| crystal | space group | case | theory | remark | result |
|---|---|---|---|---|---|
| Bi2S2Te | R3m | Sb substituting for Bi (next to 3 S and 3 Te), 1 in 14 | r²SCAN+D3(BJ) | - | a-axis length 4.128 Å; cell length c 29.12 Å; doped-site bond distance d_avg, averaged over the 6 nearest neighbours 2.987 Å; ΔV_atom/V_atom -0.407 % |
| 3R-gallium selenide | - | Re at the Se position (site 2 of 2), 1 in every 14 substituted | HSE | doubtful: differences from other cells or methods may come from unequal k-meshes, smearings or other settings | highest spin moment of any atom 2.794 μ_B |
| MnPdCo3Ni3 | Pm | - | PET-OMat-S (machine-learned potential) | - | incompressibility 170 GPa |
| MgHgO2 | C2/c | - | r²SCAN | - | electron effective mass m* 0.49 m0 |
| Pd8Zn3P2 | Cmmm | - | PET-OMAD-S (machine-learned potential) | doubtful: it relaxed to a cell whose proportions differ from the given one's by over 8% | volume 15 Å³/atom |
| CdZn2STe2 | I-4m2 | (100) surface plane, film thickness 4.2 Å | r²SCAN+D3(BJ)-ATM | - | γ_surf 0.3 J m-2 |
| Ti6MnP2 | P-62m | (10-10) surface plane, film thickness 5.9 Å | r²SCAN | doubtful | net spin moment 0.5 μB per atom |
| AgZn2GaS4 | - | (100) film, about 11 Å thick ({110} on the underlying tetragonal axes) | GGA-PBEsol | - | ionisation energy 6.1 eV |
| Sr2Ca2La4In7Sn | Cm | close dopant pair | r²SCAN | - | d_min(Sn–Sn) 4.109 Å |
| SnGe5 | C2221 | - | r²SCAN | - | a-axis length 5.840 Å; b-axis lattice constant 17.44 Å; cell length c 5.830 Å |
| Pd8ON15 | R-3 | close dopant pair | r²SCAN | doubtful | defect pairing energy (negative when pairing is favourable) -0.179 eV |
| K2PdTe2 | Immm | (100) surface plane, film thickness 12.0 Å | GGA-PBEsol | - | γ_surf 0.6 J m-2 |
| LaSc3As4Te4 | Pm | - | WC | doubtful: the gap is so narrow that the bands may be crossed or inverted | computed band gap 0.1 eV |
| Cr2Rh | Fd-3m | Co at the Rh position, 1 in every 8 substituted | optB88-vdW | - | mean density of states in a window of roughly ±0.4 eV centred on EF 0.919 states/eV per atom |
| SrAgO2 | P4/mmm | S at the O position, 1 in every 16 substituted | GGA-PBEsol | - | a-axis length 4.217 Å; cell length c 3.398 Å; doped-site bond distance d_avg, averaged over the 2 nearest neighbours 2.242 Å; ΔV_atom/V_atom 4.124 % |
| GaAl3P2As2 | Cmm2 | neutral vacant P site, supercell of 32 atoms | r²SCAN | - | average displacement of first-nearest-neighbor atoms away from the defect site -0.162 Å; largest host-atom relaxation distance 0.225 Å |